DFT results

r2SCANh gives In8W7Se15S7 [R3] a calculated lowest direct bandgap of 1.12 eV, a calculated band gap with SOC of 1.00 eV, a crystal density of 6.19 g cm⁻³ and an energy above the convex hull of competing phases of 21 meV atom⁻¹.
r2SCAN+rVV10 predicts that Sr2TiGeO6 [P4/mmm] (remark: no self-trapped carrier was found) has a stabilization energy due to electron self-trapping of 0.00 eV.
RPBE gives the (010) surface plane of Zn8FeGa3O9N3 [P1, #1] a DFT (RPBE) adsorption energy for H* of -0.58 eV, an OH adsorption energy using the revised PBE functional of Hammer, Hansen and Nørskov of -0.40 eV and a RPBE adsorption energy of H relative to that of OH of -0.18 eV.
DFT (r2SCAN) predicts that Cs10AgBiCu4Nb4Te20 [C2, #5] has a ΔEf of -0.8 eV per atom.
RPBE predicts that the (-212) surface plane of Ba8Bi2O11 [P-1, #2] has a DFT (RPBE) adsorption energy for H* of 0.12 eV.
DFT (r2SCAN) gives Ni3Pd2Ag [P-1, #2] (remark: the magnetic order is undecided) a net spin moment of 0.4 μB/atom.
a learned potential, on slabs that it relaxed and DFT didn't predicts that Li2MgTi3O8 [P4332, #212] has an area-weighted surface energy of the Wulff shape (MLIP-relaxed slabs, no DFT relaxation) of 1.23 J/m2, a surface area share of the dominant form in the equilibrium morphology (slabs relaxed by ML potential, not DFT) of 61 %, an equilibrium crystal shape (ECS) flatness (slabs relaxed by ML potential, not DFT) of 1, an elongation of the Wulff construction from slabs optimized with a machine learning interatomic potential but not with DFT of 1 and a Wulff particle sphericity Ψ (surface slabs relaxed by a machine-learning force field, not DFT) of 0.95.
DFT (r2SCAN) predicts that Mo13N18 [P-62m, #189] has a ΔEf of -0.5 eV per atom.